Q: What does PET-OMat-S (machine-learned potential) give for CaMnSSe (R3m) (remark: not the ground state)?
A: The energy of formation is -1.23 eV per atom.